{"formula": "trigonal Ir2Rh3Ag", "sg": "P3m1", "case": "-1.5% [0001] uniaxial strain", "xc": "GGA-PBEsol", "DOS within ~0.2 eV of EF [states/eV per atom]": 1.201, "strain energy Es [meV per atom]": 3.333, "σ_uniaxial (tensile > 0) [GPa]": -5.115}
{"formula": "orthorhombic LaYAl2", "sg": "Amm2", "xc": "GGA-PBEsol", "DOS within ~0.2 eV of EF [states/eV per atom]": 1.046, "mean Fermi velocity ⟨vF⟩ [10⁵ m/s]": 2.769, "E − E(P4/mmm) [meV per atom]": 42.56}
{"formula": "ZrPdPtTl", "sg": "F-43m", "xc": "LDA", "DOS within ~0.2 eV of EF [states/eV per atom]": 0.641, "mean Fermi velocity ⟨vF⟩ [10⁵ m/s]": 4.512}
{"formula": "PdCoO2 delafossite", "case": "+2% [0001] uniaxial strain", "xc": "LDA", "DOS within ~0.2 eV of EF [states/eV per atom]": 0.271, "mean Fermi velocity ⟨vF⟩ [10⁵ m/s]": 3.413}
{"formula": "HfCo2NiSi5", "sg": "P3m1", "xc": "LDA", "DOS within ~0.2 eV of EF [states/eV per atom]": 0.393}
{"formula": "cubic TaMoNiAl", "sg": "F-43m", "case": "+0.75% [001] uniaxial strain", "xc": "r²SCAN", "DOS within ~0.2 eV of EF [states/eV per atom]": 0.346, "mean Fermi velocity ⟨vF⟩ [10⁵ m/s]": 2.204, "strain energy Es [meV per atom]": 0.523, "σ_uniaxial (tensile > 0) [GPa]": 1.582}
{"formula": "orthorhombic Fe5SbAs3", "sg": "Imm2", "case": "+4.5% [001]/[100] shear strain", "xc": "r²SCAN", "DOS within ~0.2 eV of EF [states/eV per atom]": 0.621, "spin polarisation of the electronic states near the Fermi level [%]": -41.70, "maximum spin magnetic moment on a single atom [μ_B]": 2.879, "strain energy Es [meV per atom]": 3.847, "shear stress [GPa]": 1.753}
{"formula": "tetragonal TaCo4Si5", "sg": "P4/mmm", "xc": "GGA-PBEsol", "DOS within ~0.2 eV of EF [states/eV per atom]": 0.681, "G_Hill [GPa]": 47.73, "VRH-averaged elastic modulus E [GPa]": 133.8, "C11 [GPa]": 280.5, "C12 [GPa]": 206.7, "C13 [GPa]": 184.6}
{"formula": "tetragonal Nb5Mn", "sg": "P4/mmm", "xc": "MS-B86bl", "DOS within ~0.2 eV of EF [states/eV per atom]": 0.948}
{"formula": "monoclinic Ca2Co2N3", "sg": "C2/m", "case": "under 5 GPa pressure", "xc": "GGA-PBEsol", "DOS within ~0.2 eV of EF [states/eV per atom]": 0.754, "maximum spin magnetic moment on a single atom [μ_B]": 0.037, "spin polarisation of the electronic states near the Fermi level [%]": -4.78}
{"formula": "tetragonal TaPd", "sg": "P4/nmm", "case": "-1% [100] uniaxial strain", "xc": "LDA", "DOS within ~0.2 eV of EF [states/eV per atom]": 0.569, "mean Fermi velocity ⟨vF⟩ [10⁵ m/s]": 4.445, "strain energy Es [meV per atom]": 0.529, "σ_uniaxial (tensile > 0) [GPa]": -0.930}
{"formula": "hexagonal ordered Nb3Ga0.5Al0.5", "sg": "P-6m2", "xc": "r²SCAN", "DOS within ~0.2 eV of EF [states/eV per atom]": 1.271}
{"formula": "tetragonal AgCo3CuAl3", "sg": "P4mm", "xc": "HSE", "DOS within ~0.2 eV of EF [states/eV per atom]": 0.188, "spin polarisation of the electronic states near the Fermi level [%]": 26.23, "maximum spin magnetic moment on a single atom [μ_B]": 2.304}
{"formula": "Y4InS3", "sg": "I4/mmm", "xc": "r2SCAN+SOC", "DOS within ~0.2 eV of EF [states/eV per atom]": 0.250}
{"formula": "tetragonal Ti4MnCu3", "sg": "P4/mmm", "xc": "HSE", "DOS within ~0.2 eV of EF [states/eV per atom]": 0.377, "spin polarisation of the electronic states near the Fermi level [%]": -10.62, "maximum spin magnetic moment on a single atom [μ_B]": 0.980}
{"formula": "MnPd", "sg": "P4/mmm", "case": "+2% biaxial strain in the (001) plane", "xc": "GGA-PBEsol", "remark": "not the ground state", "DOS within ~0.2 eV of EF [states/eV per atom]": 0.507, "mean Fermi velocity ⟨vF⟩ [10⁵ m/s]": 5.505, "spin polarisation of the electronic states near the Fermi level [%]": -44.59, "maximum spin magnetic moment on a single atom [μ_B]": 3.962, "expt.": "unstrained MnPd (CuAuI type, P4/mmm): ordered moment 4.4 μB (for Mn, 298 K, neutron diffraction)"}
{"formula": "monoclinic LaPtAl2", "sg": "P21/m", "case": "at the lattice parameters of LaPtSn2", "xc": "r²SCAN", "DOS within ~0.2 eV of EF [states/eV per atom]": 0.763}
{"formula": "orthorhombic SrMg2Pd", "sg": "Cmcm", "xc": "GGA-PBEsol", "remark": "doubtful: the k-mesh, or the interpolation on it, may be too coarse", "DOS within ~0.2 eV of EF [states/eV per atom]": 0.614}
{"formula": "PdTeI2", "sg": "P21/m", "xc": "r2SCAN+D3(BJ)", "remark": "doubtful: this method may have relaxed the cell to another structure than the given one", "DOS within ~0.2 eV of EF [states/eV per atom]": 0.071}
{"formula": "tetragonal TaCu5", "sg": "P4/mmm", "xc": "OFR2", "DOS within ~0.2 eV of EF [states/eV per atom]": 0.492}
{"formula": "tetragonal Nb6MoRu", "sg": "I4/mmm", "case": "+1.2% [110]/[001] shear strain", "xc": "GGA-PBEsol", "DOS within ~0.2 eV of EF [states/eV per atom]": 0.629, "strain energy Es [meV per atom]": 0.560, "shear stress [GPa]": 0.938}
{"formula": "monoclinic BaSbAs2", "sg": "C2/m", "xc": "LDA", "DOS within ~0.2 eV of EF [states/eV per atom]": 0.112}
{"formula": "hexagonal CoCu7", "sg": "P-6m2", "case": "at the lattice parameters of AgCu7", "xc": "r²SCAN", "DOS within ~0.2 eV of EF [states/eV per atom]": 0.520, "spin polarisation of the electronic states near the Fermi level [%]": -40.73, "maximum spin magnetic moment on a single atom [μ_B]": 1.978}
{"formula": "tetragonal Ca5PdAu4", "sg": "P4/mmm", "xc": "r²SCAN", "remark": "doubtful: the k-mesh, or the interpolation on it, may be too coarse", "DOS within ~0.2 eV of EF [states/eV per atom]": 0.520}
{"formula": "TaNbW2", "sg": "Pmmm", "case": "+1.5% biaxial strain in the (001) plane", "xc": "vdW-DF-cx", "DOS within ~0.2 eV of EF [states/eV per atom]": 0.687, "mean Fermi velocity ⟨vF⟩ [10⁵ m/s]": 6.761, "strain energy Es [meV per atom]": 6.807, "mean in-plane stress (negative in compression) [GPa]": 4.411}
{"formula": "Ti4WC4N", "sg": "R-3m", "xc": "HSE", "DOS within ~0.2 eV of EF [states/eV per atom]": 0.252}
{"formula": "VMnGaC", "sg": "P63mc", "xc": "OFR2", "DOS within ~0.2 eV of EF [states/eV per atom]": 0.647, "spin polarisation of the electronic states near the Fermi level [%]": 4.81, "maximum spin magnetic moment on a single atom [μ_B]": 1.893}
{"formula": "cubic platinum", "sg": "Im-3m", "xc": "MVS", "DOS within ~0.2 eV of EF [states/eV per atom]": 0.846, "mean Fermi velocity ⟨vF⟩ [10⁵ m/s]": 7.737}
{"formula": "rhombohedral Nb2TiZr2N5", "sg": "R3m", "case": "at the lattice parameters of Cr2TiZr2N5", "xc": "SCAN+rVV10", "DOS within ~0.2 eV of EF [states/eV per atom]": 0.340}
{"formula": "orthorhombic Fe3Co", "sg": "Immm", "xc": "r²SCAN", "DOS within ~0.2 eV of EF [states/eV per atom]": 0.368, "mean Fermi velocity ⟨vF⟩ [10⁵ m/s]": 5.265, "spin polarisation of the electronic states near the Fermi level [%]": -32.70, "maximum spin magnetic moment on a single atom [μ_B]": 2.842}
{"formula": "cubic Fe2MnPd", "sg": "Fm-3m", "xc": "PBEsol+SOC", "DOS within ~0.2 eV of EF [states/eV per atom]": 1.421, "maximum spin magnetic moment on a single atom [μ_B]": 2.636, "maximum absolute m_orb over all atomic sites [μ_B]": 0.055}
{"formula": "HfNbSeTe3", "sg": "Pm", "xc": "GGA-PBEsol", "DOS within ~0.2 eV of EF [states/eV per atom]": 0.522}